When a C atom (bonded to 2 H, N and C; one of 2 alike) of gaseous (diethylamino)trimethylsilane (SiMe3(NEt2)) (isolated-molecule calculation) is calculated with RPBE ΔSCF on r2SCAN+rVV10 geometries, the C 1s ionization potential (IP, relative to vacuum, aligned to one experimental line) is 291.01 eV and the shift in C 1s core ionisation energy relative to carbon attached to 4 H in CH$_{4}$ gas is 0.17 eV.
When a C atom (in C9H9O3Ru; bonded to O and Ru, and to 3 Ru of the surface; one of 2 alike) of the adsorbed product of the step Ru(dmbd)(CO)3 → C9H9O3Ru* + H* (Ru(dmbd)(CO)3 dissociates at a C-H bond of one of the diene's methyls; dmbd = 2,3-dimethylbutadiene) on Ru(0001) slab with an ordered (2×2) overlayer of O adatoms in threefold hcp positions (¼ monolayer) (adsorbate coverage of 0.99 per nm²) is calculated with RPBE ΔSCF on r2SCAN+rVV10 geometries (remark: its lab check passed, but had no case like this; the product may have lower forms), the C 1s core-level binding energy (CLBE, Fermi-level reference, aligned to one measured peak) is 285.49 eV.
When a C atom (in C6H19AlN3; bonded to 3 H and N; C-N 1.48 Å; one of 2 alike) of reacted Al(NMe2)3 (turned into C6H19AlN3 (with H from the slab, on O)) on α-cristobalite SiO$_{2}$(101) with 4.9 Q³ silanols/nm² (adsorbate coverage of 0.61 per nm²) is calculated with HSE06 ΔSCF on r2SCAN+rVV10 geometries (remark: its lab check passed, but had no case like this; other products may be lower), the C 1s core ionization energy (relative to the vacuum level of the surface with no adsorbate, calibrated using one experimental peak) is 291.88 eV.
When a C atom (bonded to 3 H and C) of gaseous propionic acid (EtCOOH) (isolated-molecule calculation) is calculated with RPBE ΔSCF on r2SCAN+rVV10 geometries, the C 1s ionization potential (IP, relative to vacuum, aligned to one experimental line) is 290.88 eV and the shift in C 1s core ionisation energy relative to carbon attached to 4 H in CH$_{4}$ gas is 0.04 eV.
When a C atom (bonded to O and 2 C, and to Si of the surface) of intact adsorbed acetone on bare NiSi(010), in the setting Pnma, whose b is the shortest axis (coverage 0.89 per nm²) is calculated with r2SCAN ΔSCF on r2SCAN+rVV10 geometries (remark: its lab check passed, but had no case like this; the thin slab distorts; the surface is metastable, as it has a lower form), the C 1s core-level binding energy (CLBE, Fermi-level reference, aligned to one measured peak) is 285.35 eV.
When a C atom (bonded to 2 O and C) of intact adsorbed tBuCOOH on pristine Cu(111) (adsorbate coverage of 1.14 per nm²) is calculated with r2SCAN ΔSCF on r2SCAN+rVV10 geometries (remark: its lab check passed, but had no case like this), the C 1s core-level binding energy (CLBE, Fermi-level reference, aligned to one measured peak) is 287.57 eV.
When a C atom (in C2H5S; bonded to 2 H, C and S) of reacted EtSH (split into C2H5S (on In) and H (on O)) on bixbyite (Ia-3) In$_{2}$O$_{3}$ with a hydroxylated (111) face carrying bridging OH at an areal density of 3.4 nm⁻² (adsorbate coverage of 0.56 per nm²) is calculated with PBEsol ΔSCF on r2SCAN+rVV10 geometries (remark: its lab check passed, but had no case like this; other products may be lower), the C 1s core ionization energy (relative to the vacuum level of the surface with no adsorbate, calibrated using one experimental peak) is 289.54 eV.
We ran HSE06 ΔSCF on r2SCAN+rVV10 geometries on a C atom (in CH3; bonded to 3 H, and to Zn of the surface) of reacted GaMe3 (split into C2H6Ga (on O) and CH3 (on Zn)) on hydroxylated (0001) slab of wurtzite ZnO (bridging OH: 5.6 nm⁻²) (adsorbate coverage of 0.92 per nm²) (remark: its lab check passed, but had no case like this; the slab has an unscreened polarization field; the slab's own field lowers the top's lines by roughly 0.2 eV against the substrate's; other products may be lower) and found that its C 1s core ionization energy (relative to the vacuum level of the surface with no adsorbate, calibrated using one experimental peak) is 286.49 eV.
When a C atom (bonded to 3 H and N; one of 8 alike) of intact adsorbed Ti(NMe2)4 on bare, unpassivated amorphous InGaZnO$_{4}$ (adsorbate coverage of 0.86 per nm²) is calculated with PBEsol ΔSCF on r2SCAN+rVV10 geometries (remark: its lab check passed, but had no case like this; one small patch, and a learned potential made the glass; at best metastable, as a reacted form is lower), the C 1s core ionization energy (relative to the vacuum level of the surface with no adsorbate, calibrated using one experimental peak) is 291.05 eV.
We ran PBEsol ΔSCF on r2SCAN+rVV10 geometries on a C atom (in CH3; bonded to 3 H, and to 3 Mo of the surface) of the adsorbed product of the step GaMe3 → GaMe2* + Me* on bare Mo(110) (coverage 0.89 per nm²) (remark: its lab check passed, but had no case like this; the product may have lower forms) and found that its C 1s core-level binding energy (CLBE, Fermi-level reference, aligned to one measured peak) is 284.31 eV.
When a C atom (in C4H12NSi; bonded to 3 H and N; one of 2 alike) of the adsorbed product of the step N-H* + SiMe2(NMe2)2 → N-SiMe2(NMe2)* + HNMe2 on β-Si$_{3}$N$_{4}$(0001) surface with 6.0 NH$_{2}$ and 6.0 NH groups per nm² (adsorbate coverage of 0.67 per nm²) is calculated with HSE06 ΔSCF on r2SCAN+rVV10 geometries (remark: its lab check passed, but had no case like this; the product may have lower forms), the C 1s core ionization energy (relative to the vacuum level of the surface with no adsorbate, calibrated using one experimental peak) is 290.01 eV.
We ran RPBE ΔSCF on r2SCAN+rVV10 geometries on a C atom (bonded to H and 2 C; one of 5 alike) of intact adsorbed PhSH on TiN(100) (clean surface) (adsorbate coverage of 0.86 per nm²) (remark: its lab check passed, but had no case like this) and found that its C 1s core-level binding energy (CLBE, Fermi-level reference, aligned to one measured peak) is 284.94 eV.
When a C atom (bonded to 3 H and N; one of 2 alike) of intact adsorbed SiMe3(NMe2) on amorphous HfO$_{2}$ surface with OH at an areal density of 6.7 nm⁻² (adsorbate coverage of 0.84 per nm²) is calculated with HSE06 ΔSCF on r2SCAN+rVV10 geometries (remark: its lab check passed, but had no case like this; one small patch, and a learned potential made the glass), the C 1s core ionization energy (relative to the vacuum level of the surface with no adsorbate, calibrated using one experimental peak) is 290.10 eV.
When a C atom (bonded to 3 H and C; one of 3 alike) of intact adsorbed AlEt3 on hydroxylated α-Al$_{2}$O$_{3}$(0001) surface with 15.3 bridging OH groups per nm² (adsorbate coverage of 0.73 per nm²) is calculated with HSE06 ΔSCF on r2SCAN+rVV10 geometries (remark: its lab check passed, but had no case like this), the C 1s core ionization energy (relative to the vacuum level of the surface with no adsorbate, calibrated using one experimental peak) is 288.61 eV.
We ran PBEsol ΔSCF on r2SCAN+rVV10 geometries on a C atom (bonded to 2 F and C, and to Si of the surface) of intact adsorbed hexafluorobutadiene on bare C54-phase TiSi$_{2}$(001) (adsorbate coverage of 0.64 per nm²) (remark: its lab check passed, but had no case like this; the thin slab distorts; the surface is metastable, as it has a lower form; at best metastable, as a reacted form is lower) and found that its C 1s core-level binding energy (CLBE, Fermi-level reference, aligned to one measured peak) is 288.23 eV.
We ran PBEsol ΔSCF on r2SCAN+rVV10 geometries on a C atom (bonded to 2 O, and to O of the surface) of intact adsorbed CO2 on bare MgO(100) (coverage 0.71 per nm²) (remark: less sure, as electrons probably drifted into a level that the hole pulls down) and found that its C 1s core ionization energy (relative to the vacuum level of the surface with no adsorbate, calibrated using one experimental peak) is 293.66 eV.